When LuAgV4O12 [P-1] (+1% biaxial strain in the (001) plane) is calculated with PBE, the theoretical band-gap energy is 1.52 eV.